First-principles data

Q: What does r²SCAN give for a Ga atom (bonded to 6 O at 1.91 to 2.26 Å) in amorphous In-Ga-Zn oxide (In:Ga:Zn = 1:4:1) (defect-free, quenched sample 4) (remark: such values missed their lab check; a learned potential made the glass)?
A: The quadrupole coupling C_Q of ⁷¹Ga is 16.3 MHz and the field-gradient asymmetry η is 0.55.

Task: estimate the r²SCAN result for H_i point defect near the interface of a-HfO2 on a-Al2O3 (1.9 Å inside a-Al2O3 from interface 1, coordinated by 1 O (q = +1) or 2 Al (q = -1), E_F = E_V of a-HfO2, H2 molecule reference) (remark: one site in one model; the H stays a proton, with its electrons on the stack's own atoms; not checked against measurements).
Answer: formation energy (charge 0) 1.97 eV